| crystal | space group | system | functional | remark | result |
|---|---|---|---|---|---|
| ordered InP₀.₂₅As₀.₇₅ | Pmm2 | (001) in-plane biaxial strain of +1.2% | PET-OMat-S (machine-learned potential) | - | energy relative to the unstrained cell 1.821 meV/atom; mean in-plane stress, positive in tension 0.836 GPa |
| In₂Ga₃AlAs₆ | P1 | (001) in-plane biaxial strain of +1.2% | PET-OMAD-S (machine-learned potential) | - | energy relative to the unstrained cell 2.781 meV/atom; mean in-plane stress, positive in tension 1.513 GPa |
| TiHfSi | P63/mmc | +1.2% biaxial strain in the (0001) plane | PET-OMAD-S (machine-learned potential) | - | energy relative to the unstrained cell 4.369 meV/atom; mean in-plane stress, positive in tension 3.483 GPa |
| ordered W₀.₇₅Mo₀.₂₅O₃ | Cmmm | [001], [100] shear strain component = +4.5% | PET-OMat-S (machine-learned potential) | - | energy relative to the unstrained cell 6.504 meV/atom; shear stress 3.075 GPa |
| Pt₃Fe | P4/mmm | ε_biax = +3.6% in the (001) plane, all other strains zero | MACE-MPA-0 (machine-learned potential) | - | energy relative to the unstrained cell 57.39 meV/atom; mean in-plane stress, positive in tension 15.42 GPa |
| Sn₃PtS₈ | R3̄m | (0001) in-plane biaxial strain of -0.8% | PBEsol | - | energy relative to the unstrained cell 0.931 meV/atom; mean in-plane stress, positive in tension -0.761 GPa |
| inverse perovskite Ba₃PbO | - | ε_biax = -2.4% in the (001) plane, all other strains zero | PBE+D3(BJ) | - | energy relative to the unstrained cell 12.34 meV/atom; mean in-plane stress, positive in tension -2.603 GPa |
| TiSiO4 | Cmmm | -1% biaxial strain in the (001) plane | PET-OMat-S (machine-learned potential) | - | energy relative to the unstrained cell 2.548 meV/atom; mean in-plane stress, positive in tension -4.376 GPa |
| delta-WN | P-6m2 | -1.5% biaxial strain in the (11-20) plane, other dimensions held | CHGNet 0.3.0 (machine-learned potential) | - | energy relative to the unstrained cell 9.926 meV/atom; mean in-plane stress, positive in tension -9.999 GPa |
| Ge2SSe | - | sheet, +1% biaxial strain in its plane | PBE | - | energy relative to the unstrained cell 1.241 meV/atom; mean in-plane stress, positive in tension 0.461 N/m |
| ordered W₀.₅Mo₀.₅As₀.₅P₀.₅ | Pmm2 | uniaxial strain ε = +4.5% along [010] | PET-OMat-S (machine-learned potential) | - | energy relative to the unstrained cell 24.62 meV/atom; uniaxial stress, positive in tension 10.74 GPa |
| TaW₆ | I4/mmm | (001) in-plane biaxial strain of -0.75% | GFN1-xTB (tight binding) | - | energy relative to the unstrained cell 2.821 meV/atom; mean in-plane stress, positive in tension -3.519 GPa |
| Sc₂AlN₃ | Immm | (001) in-plane biaxial strain of -3% | CHGNet 0.3.0+D3(BJ) (machine-learned potential) | - | energy relative to the unstrained cell 21.25 meV/atom; mean in-plane stress, positive in tension -12.07 GPa |
| CuCoPtNi | Pmmm | -0.75% biaxial strain in the (100) plane | PBE | doubtful: it includes the strain energy of another functional's geometry | energy relative to the unstrained cell 9.481 meV/atom |
| K2TaNbO6 | P4/mmm | +2.4% uniaxial strain along [001], other dimensions held | PET-OMat-S (machine-learned potential) | - | energy relative to the unstrained cell 8.366 meV/atom; uniaxial stress, positive in tension 8.125 GPa |
| ordered MoSSe₀.₅Te₀.₅ | P3m1 | uniaxial strain ε = +1% along [112̄0] | PBE+D3(BJ) | - | energy relative to the unstrained cell 0.987 meV/atom; uniaxial stress, positive in tension 1.776 GPa |